The reaction Mo(CO)3(cht·H)* + H2 → MoH(CO)3(cht·H)* + H* (with that H on an atom that held the fragment) on amorphous WO3 with 4.1 OH per nm² (a model of tungsten's native oxide), carrying the product of O-H* + Mo(cht)(CO)3 → O-Mo(CO)3(cht·H)* (1.46 nm² of surface per supercell) was studied in HSE06-D3(BJ)//r2SCAN+rVV10 (remark: not checked against measurements; a product has no bond to the surface, and might desorb; one patch of a glass that a learned potential made; other bonds change too; the precursor's own reaction is doubtful), where its energy change of reaction from isolated reactants to adsorbed products equals -0.14 eV.
The reaction [C2H5O]* + Hf(MeCp)2Me(OMe) → Me* + [C2H5O]Hf(MeCp)2(OMe) (Hf(MeCp)2Me(OMe) = methoxo(methyl)bis(methylcyclopentadienyl)hafnium) at a full inhibitor layer of ethanol (bound by EtOH + OH* → C2H5O* + H2O; 5.9 per nm²) on non-crystalline HfO₂ with 6.7 surface OH groups per square nanometer (1.19 nm² of surface per supercell) was studied in rev-vdW-DF2//r2SCAN+rVV10 (remark: not checked against measurements; one patch of a glass that a learned potential made), where its energy change of reaction from isolated reactants to adsorbed products equals 0.08 eV and its ΔE_rxn (separated reactants → separated products) equals 0.63 eV.
Within transition-state theory on HSE06-D3(BJ)//r2SCAN+rVV10, tricarbonyl(2,3-dimethylbutadiene)ruthenium adsorbed on Si(110) covered by a monolayer of hydrogen (one atom bound to each uppermost Si) (surface cell area 1.25 nm², p = 10 Pa) (remark: not checked against measurements) is found to have a base-10 logarithm of the equilibrium fractional coverage of the intact adsorbate at 250 °C, without reactions of -9.4.
Dimethylbis(methylcyclopentadienyl)hafnium adsorbed on TiN(111), with a full layer of O in the places of the next N, and H on one O in three (1.62 nm² cell, gas at 10 Pa) was studied in transition-state theory on rev-vdW-DF2//r2SCAN+rVV10 (remark: not checked against measurements), where its base-10 logarithm of the equilibrium fractional coverage of the intact adsorbate at 250 °C, without reactions equals -5.7.
Within transition-state theory on r2SCAN+rVV10, the reaction [C4H9S]* + AlMe3 → Me* + [C4H9S]AlMe2* (AlMe3 = trimethylaluminium) at a full inhibitor layer of butanethiol (bound by BuSH → C4H9S* + ½ H2; 6.1 per nm²), less one molecule per cell, on bare W(110) (1.48 nm² cell, gas at 10 Pa) (remark: not checked against measurements; from a constrained structure, not a true saddle; the reference layer relaxed to a lower form; the true top may be higher; with estimated vibrations) is found to have a log10(A / s⁻¹) for the reaction from the adsorbed state at 250 °C of 9.7.
Within transition-state theory on rev-vdW-DF2//r2SCAN+rVV10, the reaction Ru(C6H6)(chd) → C12H13Ru* + H* (by C-H scission, on the surface's metal atoms; Ru(C6H6)(chd) = (benzene)(1,3-cyclohexadiene)ruthenium) on distorted cubic TaN(100), bare (surface cell area 1.54 nm², p = 10 Pa) (remark: this method missed its lab check on sticking probabilities; a higher saddle may lie on the way; a lower path may exist; a structure isn't fully relaxed; assumes that the H is carried off; crowded by its periodic images; its electronic state is in doubt; the adsorbed molecule has a nearly broken bond; the ideal slab's distortion is peculiar to this cell) is found to have a log10 of net reaction events per site per second at 150 °C, disregarding competing reactions of -3.4, a log10 of net reaction events per site per second at 250 °C, disregarding competing reactions of 0.1, a log10 of net reaction events per site per second at 350 °C, disregarding competing reactions of 2.5 and a log10 of net reaction events per site per second at 450 °C, disregarding competing reactions of 3.9.
Within transition-state theory on optB88-vdW//r2SCAN+rVV10, the reaction MoO2Cl2 → MoOCl2* + O* at a full inhibitor layer of aniline (bound by aniline → C6H6N* + ½ H2; 3.9 per nm²) on Mo(110)-(2×1)-O (0.5 ML, threefold hollow sites) (surface cell area 1.82 nm², p = 10 Pa) (remark: not checked against measurements; from a constrained structure, not a true saddle; the top may be a constrained point on the way into the layer; with estimated vibrations) is found to have an Arrhenius activation energy for reaction from the adsorbed state (400 °C) of 1.15 eV, a lg(k/s⁻¹) for the reaction starting from the adsorbed state, 400 °C of 2.4, a log10 of the backward rate constant (s⁻¹) at 400 °C of 7.5 and a log10 of the forward rate per site in s⁻¹ at 400 °C, ignoring the reverse reaction of -6.3.
Within transition-state theory on r2SCAN+rVV10, the reaction [C6H5N]H* + Hf(NMe2)4 → [C6H5N]Hf(NMe2)3* + HNMe2 (Hf(NMe2)4 = tetrakis(dimethylamido)hafnium) at a full inhibitor layer of aniline (bound by aniline → C6H6N* + ½ H2; 3.0 per nm²) on clean (111) surface of rhodium (surface cell area 0.99 nm², p = 10 Pa) (remark: not checked against measurements; r2SCAN+rVV10's magnetism here may be an artefact; with estimated vibrations) is found to have a 250 °C desorption rate constant of the gaseous product, as log10(k/s⁻¹) of 10.7 and a log10 of the reactive uptake coefficient at 250 °C of -7.5.
The reaction [C2H3O2]* + MoO2(acac)2 → acac* + [C2H3O2]MoO2(acac)* (MoO2(acac)2 = bis(acetylacetonato)dioxomolybdenum) at a full inhibitor layer of acetic acid (bound by AcOH + OH* → C2H3O2* + H2O; 5.4 per nm²), less one molecule per cell, on amorphous Al2O3 with 7.2 OH per nm² (1.11 nm² cell, gas at 10 Pa) was studied in transition-state theory on HSE06-D3(BJ)//r2SCAN+rVV10 (remark: not checked against measurements; from a constrained structure, not a true saddle; one patch of a glass that a learned potential made; the reference layer relaxed to a lower form; the slab has a lower form; with estimated vibrations), where its lg(k/s⁻¹) for the reaction starting from the adsorbed state, 250 °C equals -13.6.
Within transition-state theory on ωB97M-V//r2SCAN+rVV10, bis(cyclopentadienyl)nickel adsorbed on a full inhibitor layer of (dimethylamino)trimethylsilane (bound by SiMe3(NMe2) + H* → SiC3H9* + C2H7N; 2.8 per nm²), less one molecule per cell, on non-crystalline SiO₂ with 4.1 surface OH groups per square nanometer (1.45 nm² of surface per supercell) (remark: not checked against measurements; one patch of a glass that a learned potential made; the slab has a lower form; with estimated vibrations) is found to have an Arrhenius parameter E_a of molecular desorption at 250 °C of 0.66 eV, a log10 k_des (k_des in s⁻¹) for desorption of the intact molecule at 150 °C of 8.4, a log10 k_des (k_des in s⁻¹) for desorption of the intact molecule at 250 °C of 9.9 and a log10 k_des (k_des in s⁻¹) for desorption of the intact molecule at 350 °C of 10.9.
Within r2SCAN+rVV10, the reaction MoO2Cl* + H2 → MoHO2* + HCl on wurtzite CoO(0001) with 5.7 bridging OH per nm² (a model of cobalt's native oxide), carrying the product of MoO2Cl2 → MoO2Cl* + Cl* (1.40 nm² of surface per supercell) is found to have a d_TS(H–Cl) of the bond formed in the reaction of 1.52 angstrom, a d_TS(Mo–H) of the bond formed in the reaction of 1.84 angstrom, a transition-state distance of the cleaved H-H bond of 1.03 angstrom, a d_TS(Mo–Cl) of the bond cleaved in the reaction of 3.12 angstrom, a lower bound on the imaginary frequency along the reaction coordinate at the transition state of 203 cm⁻¹ and a zero-point energy of the transition state less that of the separated reactants of 0.09 eV.
Within transition-state theory on optB88-vdW//r2SCAN+rVV10, the reaction [C4H9S]* + MoCl5 → Cl* + [C4H9S]MoCl4 at a full inhibitor layer of butanethiol (bound by BuSH + OH* → C4H9S* + H2O; 3.8 per nm²), less one molecule per cell, on disordered RuO2 layer on Ru(0001), with 3.8 OH per nm² (a model of ruthenium's native oxide) (1.57 nm² cell, gas at 10 Pa) (remark: not checked against measurements; from a constrained structure, not a true saddle; its electronic state is in doubt; one patch of a glass that a learned potential made; the adsorbed precursor is ionized, so this holds only at about one per cell; the reference layer relaxed to a lower form; with estimated vibrations) is found to have a log10 of net reaction events per site per second at 250 °C, disregarding competing reactions of 1.4, a log10 of net reaction events per site per second at 400 °C, disregarding competing reactions of 2.4 and a log10 of net reaction events per site per second at 550 °C, disregarding competing reactions of 2.9.
The reaction [C5H6O2]H* + Ru(acac)2(CO)2 → [C5H6O2]Ru(acac)(CO)2* + Hacac (Ru(acac)2(CO)2 = bis(acetylacetonato)dicarbonylruthenium) at a full inhibitor layer of acetylacetone (enol) (bound by Hacac → C5H7O2* + ½ H2; 2.5 per nm²) on clean (0001) surface of ruthenium (surface cell area 1.57 nm², p = 10 Pa) was studied in transition-state theory on rev-vdW-DF2//r2SCAN+rVV10 (remark: not checked against measurements; an unconfirmed saddle; the separated products may be too high; with estimated vibrations), where its log10 of net reaction events per site per second at 150 °C, disregarding competing reactions equals -22.0, its log10 of net reaction events per site per second at 250 °C, disregarding competing reactions equals -18.5 and its log10 of net reaction events per site per second at 350 °C, disregarding competing reactions equals -16.0.
Within HSE06-D3(BJ)//r2SCAN+rVV10, tetrakis(dimethylamido)hafnium adsorbed on a full inhibitor layer of aniline (bound by aniline + OH* → C6H6N* + H2O; 4.9 per nm²) on hydroxylated wz-ZnO(0001) slab with a bridging OH surface density of 5.6 nm⁻² (1.44 nm² of surface per supercell) (remark: not checked against measurements; the polar slab has an unscreened field) is found to have an energy of molecular adsorption, with negative values meaning bound of -0.71 eV.
Within transition-state theory on optB88-vdW//r2SCAN+rVV10, the reaction [C5H7O2]* + Mo(C6H6)2 → [C5H7O2]Mo(C6H6)* + C6H6 at a full inhibitor layer of acetylacetone (enol) (bound by Hacac + NH2* → C5H7O2* + NH3; 3.4 per nm²) on a-Si₃N₄ with 4.3 NH₂/nm² and 4.3 NH/nm² (surface cell area 1.16 nm², p = 10 Pa) (remark: not checked against measurements; from a constrained structure, not a true saddle; its edge-sharing tetrahedra may be unusually reactive; one patch of a glass that a learned potential made; the slab has a lower form; the top may be a constrained point on the way into the layer; with estimated vibrations) is found to have an Arrhenius activation energy for reaction from the adsorbed state (250 °C) of 1.53 eV and a lg(k/s⁻¹) for the reaction starting from the adsorbed state, 250 °C of -2.5.
Within rev-vdW-DF2//r2SCAN+rVV10, the reaction O-H* + HfCl4 → O-HfCl3* + HCl at a full inhibitor layer of pyridine (bound by pyridine → C5H4N* + H*; 2.0 per nm²) on a-MoO₃ surface (4.1 OH nm⁻²) representing the native oxide of molybdenum (1.46 nm² of surface per supercell) (remark: not checked against measurements; one patch of a glass that a learned potential made) is found to have a ΔE_rxn (separated reactants → separated products) of -1.12 eV.
Bis(ethylcyclopentadienyl)ruthenium adsorbed on a full inhibitor layer of aniline (bound by aniline → C6H6N* + ½ H2; 4.3 per nm²), less one molecule per cell, on clean NiAl (110) facet (surface cell area 0.92 nm², p = 10 Pa) was studied in transition-state theory on r2SCAN+rVV10 (remark: not checked against measurements; crowded by its periodic images; with estimated vibrations), where its base-10 logarithm of the equilibrium fractional coverage of the intact adsorbate at 250 °C, without reactions equals -6.9.
Within optB88-vdW//r2SCAN+rVV10, the reaction MoCl5 → MoCl4* + Cl* at a full inhibitor layer of butanethiol (bound by BuSH + OH* → C4H9S* + H2O; 5.8 per nm²) on hydroxylated h-La₂O₃(0001) with 10.0 OH nm⁻² (1.20 nm² of surface per supercell) (remark: not checked against measurements; a structure isn't fully relaxed; a surface atom is drawn up, over an unknown barrier; from a constrained structure, not a true saddle; the slab has a lower form; the surface has many forms, and lower ones may exist) is found to have a saddle-point energy relative to the isolated reactants of 3.17 eV, a barrier height measured from the adsorbed state of 3.82 eV and a shift of the transition-state energy by the inhibitor, inhibited less uninhibited surface, each at its best site of 7.06 eV.
The reaction Hf(NEtMe)4 → C12H31HfN4* + H* (by C-H scission; Hf(NEtMe)4 = tetrakis(ethylmethylamido)hafnium) on bare WC(0001), W termination (0.88 nm² of surface per supercell) was studied in r2SCAN+rVV10 (remark: crowded by its periodic images), where its d_TS(C–H) of the bond cleaved in the reaction equals 1.45 angstrom, its lower bound on the imaginary frequency along the reaction coordinate at the transition state equals 1089 cm⁻¹ and its zero-point energy of the transition state less that of the separated reactants equals -0.16 eV.
Within transition-state theory on rev-vdW-DF2//r2SCAN+rVV10, H2O adsorbed on a full inhibitor layer of bis(dimethylamino)dimethylsilane (bound by SiMe2(NMe2)2 → SiC6H17N2* + ½ H2; 1.2 per nm²) on clean (111) surface of platinum (surface cell area 1.67 nm², p = 10 Pa) (remark: r2SCAN+rVV10 missed its lab check on layers' densities and losses) is found to have a base-10 logarithm of the equilibrium fractional coverage of the intact adsorbate at 250 °C, without reactions of -5.8.
Within transition-state theory on rev-vdW-DF2//r2SCAN+rVV10, the reaction [C2H5O]* + Hf(NMe2)4 → NMe2* + [C2H5O]Hf(NMe2)3 (Hf(NMe2)4 = tetrakis(dimethylamido)hafnium) at a full inhibitor layer of ethanol (bound by EtOH → C2H5O* + ½ H2; 4.7 per nm²) on clean (111) surface of copper (surface cell area 1.48 nm², p = 10 Pa) (remark: not checked against measurements; from a constrained structure, not a true saddle; the top may be a constrained point on the way into the layer; with estimated vibrations) is found to have an Arrhenius activation energy for reaction from the adsorbed state (250 °C) of 0.83 eV, a lg(k/s⁻¹) for the reaction starting from the adsorbed state, 250 °C of 1.9 and a log10 of the reactive uptake coefficient at 250 °C of -13.2.